DFT results

Calculations on CeNF in #166 (+3.6% shear, axes [1-100] and [0001]) with GGA-PBEsol (remark: doubtful) yield a hole mass (harmonic mean over directions) of 1.425 m_e.
Calculations on BiLiCa in #129 with LAK yield a hole mass (harmonic mean over directions) of 0.161 m_e.
Calculations on TiCdO<sub>3</sub> in #62 with r²SCAN yield a hole mass (harmonic mean over directions) of 5.054 m_e and a median energy of the optical transitions of 5.527 eV.
Calculations on C7H8N4Te in P21 (-3% biaxial strain in the (010) plane, other dimensions held) with HSE06+D3 (remark: doubtful) yield a hole mass (harmonic mean over directions) of 7.253 m_e.